Bi2TeS2 (R-3m, rhombohedral)
functional: Boltzmann equation in r²SCAN+rVV10
r2SCAN BTE coherent share of κ_lat at 300 K: 8.46 %
r2SCAN Boltzmann-transport lattice thermal conductivity anisotropy (highest/lowest direction) at 300 K: 3.26
worst-direction phonon thermal conductivity kph at 300 K (Boltzmann transport, r2SCAN): 0.73 W m⁻¹ K⁻¹
mean ratio of phonon line width to phonon frequency at 300 K (DFT-BTE, r2SCAN): 4.53 %
average lattice thermal conductivity at 300 K from the Boltzmann transport equation with r2SCAN: 1.83 W m⁻¹ K⁻¹

SrGe2O5 (Pbam, orthorhombic)
functional: r²SCAN with independent particles and HSE06's gap
constringence: 45.3
spread in the absorption edge across light polarizations: 0.11 eV
independent-particle electronic dielectric constant: 3.48
maximum theoretical power conversion efficiency (PCE) of a solar absorber layer 500 nm thick: 0.0 %
α(589 nm): 0.00 per μm

Sr2CuGa7 (P4mm, tetragonal), spin-orbit: if heavy
functional: r2SCAN
r2SCAN square-wire resistivity ρ (w = 8 nm, T = 300 K, any SOC correction included): 29.7 uOhm cm

YHfCoAs2 (P63mc, hexagonal)
functional: r2SCAN
ΔHf: -1.18 eV per atom